Simulation summary

Q: What does r2SCAN give for the 11 O atoms (those within 4 Å of the defect) at interstitial H (charge -1; as H on metal; nearest metals Zn at 1.6 Å, In at 2.1 Å, Zn at 2.6 Å, Zn at 2.7 Å and Zn at 3.1 Å) in amorphous mixed oxide of indium, gallium and zinc in the atomic proportions 3:1:2 (remark: not checked against measurements; a learned potential made the glass; usually not the lowest form at this charge; without the cell's charged background, about 0.2 eV higher per unit of positive charge)?
A: The average initial-state O 1s BE shift vs. the same atoms in the defect-free cell is -0.12 eV.

Q: What does r2SCAN+rVV10//rev-vdW-DF2 give for CH3OH* → CH3* + OH* on Ru(10-11) (remark: not checked against measurements)?
A: The reaction energy at infinite separation of the adsorbed species is -1.57 eV.

Q: What does rev-vdW-DF2 give for the reaction CoCp(CO)* → Co(Cp)* + CO* on Co/Si-terminated CoSi2(110) (remark: this method puts whole depositions too far uphill)?
A: The reaction energy at infinite separation of the adsorbed species is -0.50 eV.

Task: estimate the r2SCAN + dilute-defect thermodynamics with r2SCAN vibrations result for Al_Ni–Ni_i complex in cubic AlNi [Pm-3m] (lowest-energy configuration found) (remark: not checked against measurements).
Answer: log10 ceq (per lattice site) at 400 °C, stoichiometric composition -36.5, base-10 logarithm of the equilibrium number of defects per lattice site at 400 °C in off-stoichiometric material with 0.2 at.% excess aluminum -33.4 and base-10 logarithm of the equilibrium number of defects per lattice site at 400 °C in off-stoichiometric material with 0.2 at.% excess nickel -38.0

Task: estimate the r2SCAN ΔSCF on r2SCAN+rVV10 geometries result for an N atom (in C12H31N4W; bonded to 2 C and W) of reacted W(NtBu)2(NMe2)2 (turned into C12H31N4W (with H from the slab, on O)) on α-quartz SiO2(0001) with 9.7 geminal silanols per nm² (coverage 0.70 per nm²) (remark: its lab check passed, but had no case like this; other products may be lower).
Answer: N 1s core-electron binding energy (CEBE) from the adsorbate-free substrate's vacuum level on a scale anchored to one measured line 402.92 eV

Q: What does transition-state theory on r2SCAN+rVV10 give for the reaction Mo(CO)6 → Mo(CO)5* + CO* on bare Mo(110) (1.12 nm² cell, gas at 10 Pa) (remark: this method missed its lab check on sticking probabilities; a higher saddle may lie on the way; the adsorbed molecule has a nearly broken bond)?
A: The Ea(from adsorbed state, 250 °C) in the Arrhenius rate law is 0.03 eV, the log10(ν / s⁻¹) of the reaction out of the adsorbed state at 250 °C is 12.5 and the log10 k_fwd (k_fwd in s⁻¹, adsorbed reactant) at 250 °C is 12.2.

Task: estimate the r2SCAN on r2SCAN+rVV10 geometries result for a C atom (bonded to 3 H and C) of intact adsorbed EtSH on amorphous InGaZnO4 surface at a coverage of 6.9 OH per nm² (coverage = 0.86/nm2) (remark: one small patch, and a learned potential made the glass; the surface is metastable, as it has a lower form).
Answer: ground-state Bader charge of C 0.05 e, Bader charge of C with the core hole (hole charge included) -1.09 e and Bader electrons gained by the adsorbate upon core-hole creation (overestimates the charge transfer) 0.12

Q: What does r2SCAN give for zinc blende Ga0.75Sc0.25N with B on 8.33% of the cation sites (stress-free, one quasi-random Ga32Sc12B4N48 cell) (remark: not checked against measurements)?
A: The total energy difference with respect to the wurtzite phase is 50.6 meV per formula unit.

Q: What does r2SCAN on r2SCAN+rVV10 geometries give for one Kr atom in amorphous organosilicate dielectric (SiCOH) with a CH2 bridge fraction of 0.25 (model composition Si32C16O48H32) (at the bottleneck in one glass model, encircled by 11 Si, 3 C and 8 O atoms, centred 0.95 Å from the closest atom of the undistorted host, tightest contact 2.43 Å from guest Kr to host H) (remark: not checked against measurements; the glass is a bond-switching model)?
A: The permeation energy barrier ΔE_perm (top of the easiest pathway through the glass, with the free gas as zero) is 1.86 eV and the overall diffusion barrier along the optimal minimum-energy path (MEP) through the glass, referenced to the lowest-energy site is 1.96 eV.

Task: estimate the B2GP-PLYP-D3(BJ)//ωB97X-D3(BJ) result for gas-phase CO⁺ formation via e⁻ + AlH3(CO) → AlH3 + CO⁺ + 2e⁻ (remark: not checked against measurements).
Answer: thermochemical reaction threshold ΔE(0 K) 14.44 eV

Q: What does PBEsol give for interstitial B at the dislocation whose line lies at 60° to its 1/2⟨110⟩ Burgers vector in cubic Cu [Fm-3m] (1/2⟨110⟩(111) slip system, dislocation line along ⟨110⟩, one defect every 7.6 Å along the dislocation)?
A: The shortest bond length of B at the dislocation core is 1.95 Å, the q_Löwdin(B) at the dislocation core is -1.53 e, the distance from the dislocation core center to the most stable site is 4.9 Å and the excess Voronoi volume of its most stable site in the clean dislocation core is 2.5 %.

Q: What does optB88-vdW//rev-vdW-DF2 give for cyclo[C(CHCH3)CHCHCHCH]* + * → cyclo[C(CHCH2)CHCHCHCH]* + H* on CoAl(110) (Al/Co-terminated) (remark: not checked against measurements)?
A: The reaction energy at infinite separation of the adsorbed species is -0.46 eV.

Task: estimate the RPBE//r2SCAN+rVV10 result for the reaction Si2Cl6 → SiCl3* + SiCl3* (dissociative adsorption; SiCl3 = trichlorosilyl) on bare β-Si3N4(0001) (periodic cell with a 1.50 nm² cross section) (remark: not checked against measurements).
Answer: pre-reaction adsorption energy (negative = energetically favorable) -1.17 eV and reaction energy (from the separated reactants to the product, at the best site found) -1.04 eV

Q: What does r2SCAN give for 4H-SiC (P63mc) with Te on 1.56% of the Si sites (7.6×10²⁰ cm⁻³) (periodic array of neutral dopants, site beside 4 C (hexagonal), at the undoped r2SCAN lattice, a competing form, moved to the site beside 4 C (quasi-cubic), site symmetry m) (remark: not checked against measurements)?
A: The energy above the most stable configuration (3m site symmetry) is 0.01 eV, the mean radius R1 of the first coordination shell of Te is 2.134 Å, the shortest bond length around Te is 2.101 Å, the longest Te nearest-neighbor bond length is 2.230 Å and the displacement Δr of Te relative to the host lattice site is 0.36 Å.

Q: What does r2SCAN give for the defect pair of ruthenium and off-center fluorine, each replacing one aluminum atom, in cubic Al [Fm-3m] (108-site supercell, pair separation 4.46 Å, lattice-site separation 4.88 Å, 1 common host neighbor, F coordinated by 3 Al)?
A: The minimum F-Al distance is 1.93 Å and the distance of the fluorine atom from its nominal lattice position is 1.56 Å.

Q: What does rev-vdW-DF2 give for NbCp(CO)4 adsorbed on Si-terminated NbSi2(10-12) (remark: some starts fell apart, so it may be short-lived)?
A: The change in zero-point vibrational energy (ZPVE) upon adsorption is -0.03 eV, the net adsorbate charge (Bader partitioning of the electron density) is -1.50 e, the work function change upon adsorption at one adsorbate per 2.05 nm² is -0.46 eV and the ω_max of the adsorbate (harmonic) is 3157 cm⁻¹.

Q: What does r2SCAN + T-matrix and Boltzmann transport give for Ta_In in zinc-blende InP (q = +2, defect density 1×10²⁰ cm⁻³, without phonon-carrier scattering) (remark: this method missed its lab check on dopants that give free carriers)?
A: The LTC at room temperature with the defect modelled solely by its mass difference ΔM is 34.4 W m⁻¹ K⁻¹.

Task: estimate the ωB97X-D3(BJ) result for gaseous ZnHCl⁻ (doublet, anion of: chlorohydridozinc).
Answer: Zn–H separation 1.636 Å, Zn–Cl separation 2.314 Å and Cl–Zn–H angle 118 deg

Q: What does ωB97X-D3(BJ) give for gaseous BCl2(PH3)⁻ (singlet, anion of: dichloro(phosphine)boron)?
A: The Hirshfeld charge on B is -0.03 e, the Hirshfeld atomic charge of each Cl is -0.20 e and the net charge on coordinated phosphine from Hirshfeld population analysis is -0.57 e.

Task: estimate the ωB97M-V//ωB97X-D3(BJ) result for vapor-phase SiF2(NiPr2) splitting into neutral SiF2 and NiPr2 fragments (remark: not checked against measurements).
Answer: D_0 1.82 eV

Task: estimate the rev-vdW-DF2 on r2SCAN+rVV10 geometries result for single yttrium adatom on suspended monolayer PtS2 (1T polytype) without defects (remark: not checked against measurements; a trap on the path costs more to leave).
Answer: Eb for penetration through the sheet, from the landing site 1.33 eV

Task: estimate the r2SCAN result for an In atom (bonded to 6 O; to 5 O without the defect; 3.35 Å from the defect) at interstitial H (charge -1; as a hydroxyl; nearest metals Ga at 2.3 Å, In at 2.4 Å, In at 2.6 Å, Zn at 2.7 Å and In at 2.9 Å) in amorphous In-Ga-Zn oxide (In:Ga:Zn = 2:1:2) (remark: not checked against measurements; a learned potential made the glass; metals trap two of the electrons, and in HSE06 such forms are almost never as stable as charge +1; without the cell's charged background, about 0.2 eV higher per unit of positive charge; with the core hole its sign may differ).
Answer: initial-state chemical shift of the In 1s binding energy from its mean in the defect-free film -0.05 eV and change in the atom's initial-state In 1s binding energy on introducing the defect -0.15 eV

Task: estimate the PW6B95-D3(BJ)//ωB97X-D3(BJ) result for the gas-phase ligand exchange Nb((CH3)3CN)(N(CH3)2)3 + AlH3 → NbH((CH3)3CN)(N(CH3)2)2 + AlH2(N(CH3)2) (remark: not checked against measurements).
Answer: enthalpy change at 298 K from the separated reactants to the singlet activated complex of step 2 of 2 -123.3 kJ/mol

Q: What does HSE06-D3(BJ)//r2SCAN+rVV10 give for the reaction Ge-H* + Ge2H6 → Ge-GeH2(GeH3)* + H2 on Ge(100)-(2×1), with one H on each dimer atom (1.28 nm² cell) (remark: not checked against measurements)?
A: The adsorbed-product state energy with respect to the isolated reactants is -0.84 eV, the reaction energy from the separated reactants to the separated products is -0.80 eV and the by-product desorption energy is 0.04 eV.